| formula | system | functional | remark | result |
|---|---|---|---|---|
| an isolated pair of neutral Al and Sr atoms | lowest electronic state found, head-on collision, by centre-of-mass energy | scalar-relativistic MP2 | not checked against measurements | minimum internuclear distance at a collision energy of 1000 eV 0.505 angstrom; minimum internuclear distance at a collision energy of 3000 eV 0.3295 angstrom |
| Mn substitutionals on Si sites at the (011) TB in C54 TiSi₂ | 3.53 solute atoms per nm², with a the shortest axis and c the longest | r2SCAN + Landauer transport | this method missed its lab check on pure metals' clean boundaries; what a magnetic solute adds depends strongly on the functional; the functionals differ on the solute's moment; may not be converged | AR_↑ 4.08 fΩ m²; spin-resolved specific resistance (spin down) 2.88 fΩ m² |
| lanthanum-doped wurtzite Al₀.₇₅Sc₀.₂₅N (2.08% of cation sites) | stress-free, Al₃₅Sc₁₂LaN₄₈ SQS supercell, one configuration | DFT-LDA | - | clamped static relative permittivity perpendicular to the c axis 9.89; ε_zz (static, z ∥ c) at constant strain 13.21 |
| H₂S on the SrO-terminated, hydroxylated tetragonal SrTiO₃(001) surface (3.3 nm⁻² OH bridging two Sr atoms, 3.3 nm⁻² lattice OH) | coverage 0.83 per nm², reacted: split into SH (on Sr) and H (on O), 1 S-H bond opened | rev-vdW-DF2//r2SCAN+rVV10 | not checked against measurements; the real surface's reconstruction is left out; the surface is metastable, as it has a lower form; other products may be lower | energy change on reactive adsorption of the gas-phase molecule (negative if exothermic) -1.15 eV |
| rutile TiO2 with 2 La for Ti and 1 O vacancy in 8 formula units | lowest arrangement found, (110) film clamped to the lattice of SnO2, space group P1, the ideal rutile cell's axes a ≤ b, single domain at 0 K and fixed strain | GGA-PBEsol | the same calculation in r2SCAN+rVV10 missed its lab check; the rutile cell is probably only metastable; the rutile cell is partly reconstructed; functionals disagree on how polar it is; for one orientation of the dopants; undoped rutile TiO2 comes out much too soft | lowest eigenvalue of ε(0) 15.1; intermediate principal static relative permittivity 21.3; static dielectric constant κ along the highest-permittivity principal axis 23.3 |
| borophosphosilicate glass with three B and two P to 14 Si (modelled as Si28B6P4O75) | reaction P=O + NH3 → P(NH2)-OH of one molecule with one P=O bond, at one 1.46 Å bond picked for a low product, with the attacked P bonded to 4 O, and the double bond's O to 1 P | r2SCAN on r2SCAN+rVV10 geometries | not checked against measurements; the glass is a bond-switching model; other bonds change too | reactant complex energy with respect to the isolated molecule and the empty glass -1.23 eV |
| free-standing 2H-MoS₂ monolayer with an adsorbed F atom | - | r2SCAN+rVV10 | such values missed their lab check | trap level E_t − E_v (1+/0) 0.59 eV; trap depth E_c − E_t (1+/0) 1.18 eV; (+1/0) charge transition level relative to the vacuum level -5.57 eV; trap level E_t − E_v (0/1-) 1.17 eV; trap depth E_c − E_t (0/1-) 0.59 eV; (0/-1) charge transition level relative to the vacuum level -4.99 eV |
| gaseous TaClBr2⁺ | doublet, cation of: dibromochlorotantalum | ωB97X-D3(BJ) | - | tantalum–chlorine distance 2.204 angstrom; r(Ta-Br) (center to ligand) 2.341 angstrom; bromine–tantalum–bromine angle 120 deg; angle Br-Ta-Cl 120 deg |
| wurtzite AlN with 12.5% Ca and 12.5% Zr on the cation sublattice | fully relaxed, one Al₃₆Ca₆Zr₆N₄₈ SQS, lowest unconstrained polarization switching pathway found for 48 f.u. | HSE06 on r2SCAN+rVV10 geometries | - | theoretical energy band gap (at the transition state) 3.22 eV |
| gas-phase abstraction from NbBr₅ by SiH₃ to form NbBr₄ and SiH₃Br | - | r2SCAN-D4//ωB97X-D3(BJ) | the same calculation in ωB97M-V missed its lab check on transition metals' reaction enthalpies | 298 K reaction enthalpy -146.4 kJ mol⁻¹ |
| Cl-covered Si0.5Ge0.5(001)-2×1, strained to the lattice of Si (−2.0%) | reaction H(g) + Cl* → HCl(g) (abstraction by a radical) at a surface Si atom, 2.36 nm² cell | HSE06-D3(BJ)//r2SCAN+rVV10 with a CCSD(T) cluster correction | r2SCAN+rVV10 missed its lab check on barriers; one random arrangement of the alloy | activation barrier from the adsorbed state 0.51 eV; saddle-point energy relative to the separated reactants 0.50 eV; reverse barrier from the adsorbed products 1.11 eV; effective energy barrier including the desorption step (largest climb from any state to any later state) 0.51 eV |
| pristine p(2×2)-reconstructed Si(100) with buckled dimers | surface Si atom (bonded to 3 Si, and to Nb of the adsorbate; 0.3 Å below the adsorbate-free surface's top heavy atom; one of 2 alike) beside reacted NbCl5 (split into Cl2Nb (on Si) and 3 × Cl (on Si)), at a coverage of 0.85/nm² | r2SCAN+rVV10 | other products may be lower | min. Si-Si bond distance 2.34 angstrom; longest Si–Si bond length 2.42 angstrom; silicon–niobium bond distance to the adsorbate 2.57 angstrom |
| rock salt Al0.75Sc0.25N with P on 8.33% of the anion sites | stress-free, Al₃₆Sc₁₂P₄N₄₄ SQS supercell, one configuration | HSE06 on r2SCAN+rVV10 geometries | not checked against measurements | valence band edge relative to the wurtzite VBM, with levels aligned at the anions 0.89 eV; CBO with respect to the wurtzite phase (anion-aligned, positive if higher than in wurtzite) 0.05 eV |
| one Sc atom filling a single Si vacancy in the top atomic layer of the Si-terminated (111) facet of CoSi₂ | - | RPBE on rescaled rev-vdW-DF2 geometries | the same calculation in rev-vdW-DF2 missed its lab check on pure metals; the thin clean slab is slightly more stable with its upper planes slid | ΔE_sub (Sc from Sc(s), Si to Si(s)) -0.36 eV; energy of the impurity at this site relative to the same kind of site 6.1 Å deep (negative means more stable here) -0.78 eV |
| Ru(0001) (clean surface) | NH3 adsorbed on a full inhibitor layer of aniline (bound by aniline → C6H6N* + ½ H2; 1.9 per nm²), surface cell area 1.57 nm² | r2SCAN+rVV10 | - | nearest-neighbor distance from the molecule's N to surface Ru 2.18 angstrom; nearest-neighbor distance from the molecule's H to surface N 1.86 angstrom; Bader charge of the adsorbate 0.11 e |
| Cl_O in the TaN(001)/a-Al₂O₃/TaN(001) stack with 4.8 excess O per nm² | 2.0 Å from the outermost atomic plane of the electrode at interface 1, coordinated by 2 Al and 1 Ta, 8.0×10¹³ cm⁻² | HSE06 hybrid DFT | one site in one model; not checked against measurements | defect formation energy at the electrode Fermi level, referenced to Cl₂ and O₂ molecules 3.56 eV |